formula & case & method & remark & Fermi level above the amorphous In2O3 VBM at which charge states +1 and 0 have equal formation energy [eV] \\
\hline
interstitial oxygen near the interface between amorphous HfO2 and the underlying amorphous In2O3 & interface 1, depth 2.5 Å into a-HfO2, CN(Hf) = 2 and CN(O) = 1 for charge +2, CN(Hf) = 3 for charge -2 & HISS & one site in one model; a metastable level in HSE06; the same calculation in HSE06 missed its lab check & 0.95 \\